Computed values

Compound; Symmetry; Case; Method; Remark; Result
InSr; Fdd2, No. 43; -; r2SCAN; -; bulk modulus 30 GPa
NbSeS; Pnma, No. 62; -; r2SCAN+D4; -; "barrier to sliding 1.89 meV/Å²; barrier to sliding, at the harder gap if there are two 1.89 meV/Å²"
MnCeBa₂O₅; Cmc2₁, No. 36; -; r2SCAN+U; -; magnetic moment 0.00 μB per atom
Zr2FeGa8; P4/mmm; -; r2SCAN; -; energy of the cheapest swap of two unlike atoms 1.70 eV
Co₇Fe₃; C2/m, No. 12; -; r2SCAN; -; formation energy -0.12 eV per atom
ZnCuPt₂; P4/mmm, No. 123; -; r2SCAN; -; "shear modulus 66 GPa; Young's modulus 178 GPa"
NbTiB₂(001) surface; Amm2, No. 38; -; RPBE; -; adsorption energy of O by RPBE -1.736 eV
AlPd₂Pr(101) surface; Pnma, No. 62; -; r2SCAN; on (101), S next to Pr, H to Pd and Pr; "barrier to splitting adsorbed H2S in r2SCAN 0.08 eV; transition-state energy for splitting H2S in r2SCAN -0.683 eV"
Cu6Ge; R-3m; (11-26) surface; r2SCAN; -; surface energy 1.51 J/m²
P₄S₄(101̄) surface; P2₁/c, No. 14; -; r2SCAN+rVV10; -; surface energy 0.18 J/m²
Rh2As; Pnma; interstitial Rh; PBEsol; -; "binding energy of one added Rh atom -3.19 eV; volume that one added Rh atom takes up 29.1 Å³; change of the cell's net moment with one Rh atom added 0.00 μB"
InNiPr; P6̄2m, No. 189; -; r2SCAN; -; volume 21.7 Å³ per atom